DFT results

Q: What does r²SCAN give for the (114) surface of Ti4Ga2AlGe5 [I-4m2]?
A: The surface energy σ is 1.50 J/m².

Q: What does r2SCAN+rVV10 give for the (11-23) Al3O3N surface [R-3m] (remark: may be polar)?
A: The surface energy σ is 2.71 J/m².

Q: What does r2SCAN+rVV10 give for the (110) AgMg2GaS4 surface [Pmn2_1]?
A: The surface energy σ is 0.60 J/m².

Task: estimate the r²SCAN result for the (001) PrCo2As2 surface [I4/mmm].
Answer: surface energy σ 1.04 J/m²

Q: What does RPBE give for the (221) NaCl-type InSe surface?
A: The surface energy σ is 0.02 J/m².

Q: What does r²SCAN give for the (015) Zr3Ni4Ge4 surface [Immm] (non-spin-polarized)?
A: The surface energy σ is 1.81 J/m².

Q: What does r2SCAN+rVV10 give for the (01-15) ordered Ga0.5Al0.5O surface [R-3m]?
A: The surface energy σ is 1.62 J/m².

Q: What does RPBE give for the (11-2) Pd5B surface [P2_1/c]?
A: The surface energy σ is 1.24 J/m².

Q: What does r²SCAN give for the (10-11) BaPd6Ga4 surface [P-6m2]?
A: The surface energy σ is 1.09 J/m².

Task: estimate the r²SCAN result for the (130) Sr3Bi2O surface [Cmcm].
Answer: surface energy σ 0.47 J/m²

Q: What does r2SCAN+rVV10 give for the (001) RbLaS4 surface [P4/nbm]?
A: The surface energy σ is 0.46 J/m².

Task: estimate the r²SCAN result for the (301) NdMg12 surface [I4/mmm].
Answer: surface energy σ 0.87 J/m²

Q: What does r2SCAN+rVV10 give for the (11-1) surface of RbSeS4 [P-1] (remark: perhaps lowered by a distortion)?
A: The surface energy σ is 0.20 J/m².

Task: estimate the r²SCAN result for the (211) V-phase Sc2AlSi2 surface.
Answer: surface energy σ 1.38 J/m²

Task: estimate the r2SCAN+rVV10 result for the (102) Y3Fe2Ru4 surface [P-1].
Answer: surface energy σ 2.25 J/m²

Q: What does r²SCAN give for the (01-12) surface of Ra4CaHf5O15 [R-3m]?
A: The surface energy σ is 1.25 J/m².

Task: estimate the r2SCAN+rVV10 result for the (100) CuHgInTe3 surface [C222_1].
Answer: surface energy σ 0.30 J/m²

Q: What does r²SCAN give for the (2-1-14) BiInTeO6 surface [P-31c]?
A: The surface energy σ is 0.92 J/m².

Task: estimate the r²SCAN result for the (011) YRuO3 surface [Pnma].
Answer: surface energy σ 1.73 J/m²

Q: What does PBEsol give for the (100) surface of Nb6RhAu [Pm-3]?
A: The surface energy σ is 2.59 J/m².

Q: What does r²SCAN give for the (001) SrLaAuSi3 surface [Fmmm]?
A: The surface energy σ is 1.19 J/m².

Task: estimate the r²SCAN result for the (101) Y2ThIr surface [Pnma].
Answer: surface energy σ 1.18 J/m²

Q: What does r²SCAN give for the (210) MgGaAl surface [Pnma]?
A: The surface energy σ is 0.71 J/m².

Q: What does r²SCAN give for the (001) Nd2PtO4 surface [I4/mmm] (remark: perhaps lowered by a distortion)?
A: The surface energy σ is 1.19 J/m².

Q: What does r2SCAN+rVV10 give for the (331) surface of Ti6Ni7Ga16 [Fm-3m] (no spin)?
A: The surface energy σ is 1.78 J/m².

Task: estimate the r²SCAN result for the (201) SrCaMg(BO3)2 surface [Cm].
Answer: surface energy σ 0.97 J/m²

Q: What does r2SCAN+rVV10 give for the (11-20) surface of ZnInAsS [R3m]?
A: The surface energy σ is 0.50 J/m².

Q: What does r²SCAN give for the (120) W3Cr5 surface [Amm2]?
A: The surface energy σ is 3.31 J/m².

Q: What does r²SCAN give for the (100) cubic antiperovskite Ni3ZnN surface (non-spin-polarized)?
A: The surface energy σ is 1.62 J/m².

Q: What does r2SCAN+rVV10 give for the (011) Zr3SiN surface [Cmcm]?
A: The surface energy σ is 2.37 J/m².

Q: What does r2SCAN+rVV10 give for the (130) ScCuIn2 surface [Cmcm]?
A: The surface energy σ is 1.10 J/m².

Q: What does r2SCAN+U give for the (112) surface of EuMoO4 [I41/a]?
A: The surface energy σ is 0.64 J/m².